Q: What does r2SCAN+rVV10 give for 55.1ZnO-25.4Ga2O3-19.6In2O3 glass (mol%) (remark: a learned potential made the glass)?
A: The average Born effective charge of Ga is 2.90 e, the average Born effective charge of In is 3.19 e, the average Born effective charge of O is -2.04 e and the average Born effective charge of Zn is 2.14 e.

Q: What does r2SCAN+rVV10 give for 50ZrO2–25PbO–25TiO2 glass (mol%) (remark: a learned potential made the glass)?
A: The average Born effective charge of O is -2.63 e, the average Born effective charge of Pb is 3.17 e, the average Born effective charge of Ti is 4.78 e and the average Born effective charge of Zr is 5.24 e.

Task: estimate the r2SCAN+rVV10 result for amorphous Si56Ca44 oxynitride with 31% N (remark: a learned potential made the glass).
Answer: average Born effective charge of Ca 2.39 e, average Born effective charge of N -2.25 e, average Born effective charge of O -1.94 e and average Born effective charge of Si 3.03 e

Q: What does r2SCAN+rVV10 give for Si0.69Y0.31O1.342N0.335 glass (remark: a learned potential made the glass)?
A: The average Born effective charge of N is -2.26 e, the average Born effective charge of O is -1.94 e, the average Born effective charge of Si is 3.23 e and the average Born effective charge of Y is 3.68 e.

Task: estimate the r2SCAN+rVV10 result for amorphous Y70Al11Zr10Hf9 oxide (remark: a learned potential made the glass).
Answer: average Born effective charge of Al 2.74 e, average Born effective charge of Hf 4.63 e, average Born effective charge of O -2.40 e, average Born effective charge of Y 3.74 e and average Born effective charge of Zr 4.80 e

Q: What does r2SCAN+rVV10 give for 68.9SnO2–21.9ZnO–9.3Al2O3 glass (mol%) (remark: a learned potential made the glass)?
A: The average Born effective charge of Al is 2.89 e, the average Born effective charge of O is -2.03 e, the average Born effective charge of Sn is 4.04 e and the average Born effective charge of Zn is 2.22 e.

Q: What does r2SCAN+rVV10 give for 68.2HfO2–9.1Al2O3–18.2ZrO2–4.5Ta2O5 glass (mol%) (remark: a learned potential made the glass)?
A: The average Born effective charge of Al is 3.10 e, the average Born effective charge of Hf is 4.98 e, the average Born effective charge of O is -2.43 e, the average Born effective charge of Ta is 5.92 e and the average Born effective charge of Zr is 5.03 e.

Task: estimate the r2SCAN+rVV10 result for Ge25Sb20Si7Te48 glass (remark: a learned potential made the glass).
Answer: average Born effective charge of Ge 1.77 e, average Born effective charge of Sb 1.93 e, average Born effective charge of Si 1.79 e and average Born effective charge of Te -2.00 e